First-principles data

Cu2CdSiS2Se2 (Fmm2), at 2 GPa / mBEEF / volume 20.4 Å³/atom
ilmenite NiTiO3 (R-3), -1.5% uniaxial strain along [0001], other dimensions held / rigid-ion Morse (force field) (remark: not the ground state) / energy relative to the unstrained cell 2.162 meV/atom / uniaxial stress, positive in tension -4.483 GPa
Cd7MgO8 (P3m1, #156) / GGA-PBEsol / lowest optical phonon at the zone centre (negative if imaginary) 44.66 cm⁻¹ / mean lattice thermal conductivity at 300 K 6.517 W/(m K) / lattice thermal conductivity across the c axis at 300 K 5.897 W/(m K) / lattice thermal conductivity along the c axis at 300 K 7.757 W/(m K) / mean lattice thermal conductivity at 300 K with a single isotope of each element 6.674 W/(m K)
Cd2Ge2AsP3 (C2, #5), -1% strain applied along the [100] axis / HSE / computed smallest direct gap 1.365 eV / energy relative to the unstrained cell 0.587 meV/atom / uniaxial stress, positive in tension -0.805 GPa
AlLu (Pm-3m, #221), -1.6% strain applied along the [001] axis / r²SCAN (remark: doubtful: the differences between the cells may be largely numerical noise or rounding) / lowest optical phonon at the zone centre (negative if imaginary) 234.4 cm⁻¹
VKOBr3Cl (P1, #1), (001) plane strained biaxially by +1.5% / HSE / computed band gap 2.00 eV
Pd5CdAs (P4/mmm) / HISS / computed band gap 0.00 eV
FeYB2O6 (R-3, #148) / HSE (remark: not the ground state) / computed band gap 3.75 eV
Mg5CdS6 (Cm) / HSE / mean distance from Cd to its 4 nearest neighbours 2.542 Å / mean distance from Mg to its 4 nearest neighbours 2.453 Å
CdHgBe4S6 (P3m1) / DFT-LDA / hole mass (harmonic mean over directions) 0.639 m_e
Sn5SSe3Te (R3m, #160) / N12 (remark: doubtful: it includes the strain energy of another functional's geometry) / energy of formation -0.35 eV/atom
BiFrF6 (R-3, #148) / SOGGA / bulk modulus 11 GPa
TaHf3O (Pm-3m, #221) / r2SCAN+SOC / density of states within about 0.2 eV of the Fermi level 0.436 states/eV per atom
ScLaO3 (R3c, #161) / GGA-PBEsol / elastic constant C33 158.8 GPa / elastic constant C44 76.04 GPa / Poisson's ratio (Hill average) 0.268 / longitudinal speed of sound in a polycrystal 6.405 km/s / transverse speed of sound in a polycrystal 3.604 km/s / elastic Debye temperature 505.2 K
Cu2ZnGeSe2S2 (C2) / GGA-PBEsol / volume 19.7 Å³/atom
GaAlTi10 (C2/m, #12) / DFT-LDA (remark: doubtful: it includes the strain energy of another functional's geometry) / energy of mixing from Ti5Al and Ti5Ga in the Cmmm structure 0.871 meV/atom
NbBaO3 (Cmmm, #65), using the SrNbO3 cell parameters / HISS / computed band gap 0.00 eV
SrPbHgO2ICl (Cm) / HSE / computed band gap 3.51 eV
Sn4Ir4CuZn (C2/m, #12) / GGA-PBEsol / density of states within about 0.4 eV of the Fermi level 0.464 states/eV per atom / shear modulus (Hill average) 54.14 GPa / Young's modulus (Hill average) 146.3 GPa / highest zone-centre vibration of the computed cell 212.3 cm⁻¹ / energy of mixing from ZnIr2Sn2 and CuIr2Sn2 in the P-3m1 structure -1.054 meV/atom / Poisson's ratio (Hill average) 0.351
AgAuO2 (Pmna, #53) / GGA-PBEsol / volume 14.5 Å³/atom
InPt2Zn (Pmm2, #25), using the MgPt2In cell parameters / PET-OMat-S (machine-learned potential) (remark: without LO-TO splitting) / top optical phonon 165 cm-1
Al3Ta2Hf2 (P6/mmm, #191) / DFT-LDA / volume 16.8 Å³/atom
PdMoTi2 (P4/mmm, #123) / HSE (remark: without LO-TO splitting) / top optical phonon 306 cm-1
AlZn2MgCa (I-4m2, #119), (001) plane strained biaxially by +1.5% / r²SCAN / lattice constant a 4.347 Å / lattice constant c 11.07 Å / density 3.527 g/cm³ / mean distance to the nearest neighbour 2.705 Å / shortest distance from Zn to its first shell of neighbours 2.443 Å / longest distance from Zn to its first shell of neighbours 2.667 Å
In2AlBN4 (Amm2) / r²SCAN / density 5.846 g/cm³ / mean distance to the nearest neighbour 1.805 Å / lattice constant a 3.181 Å / lattice constant b 6.239 Å / lattice constant c 9.259 Å / mean distance from the N site to its first shell of neighbours 1.839 Å
GeSi4C5 (P3m1) / RPA@r2SCAN / energy of formation -0.21 eV/atom
In4BSb5 (Imm2), +1% biaxial strain in the (001) plane / r²SCAN / volume 31.6 Å³/atom
AlPd6Ta (P4/mmm, #123) / r²SCAN / density of states within about 0.2 eV of the Fermi level 0.139 states/eV per atom
Mo2WNb2 (I4/mmm, #139) / GGA-PBEsol / density of states within about 0.2 eV of the Fermi level 0.526 states/eV per atom / shear modulus (Hill average) 99.77 GPa / Young's modulus (Hill average) 263.9 GPa / elastic constant C11 429.3 GPa / elastic constant C12 160.6 GPa / elastic constant C13 157.9 GPa
RbLi2P (R-3m) / sX-LDA / computed band gap 0.77 eV
Ga4WHf (F-43m, #216) / DFT-LDA / volume 15.0 Å³/atom
In4P2AsSb (P3m1, #156) / GGA-PBEsol / bulk modulus 56 GPa